First-principles data

Calculations on monoclinic Y<sub>6</sub>SiSe<sub>2</sub>S<sub>3</sub> (C2/m) with r2SCAN meta-GGA yield a minimum Y–S interatomic distance of 2.77 Å, a minimum Y–Si interatomic distance of 2.78 Å and a minimum Y–Se interatomic distance of 2.90 Å.
Calculations on orthorhombic Zn<sub>2</sub>PtSc<sub>2</sub> (Cmmm) with r2SCAN meta-GGA yield a NN Zn–Zn separation of 2.43 Å, a minimum Pt–Zn interatomic distance of 2.67 Å and a minimum Sc–Zn interatomic distance of 2.83 Å.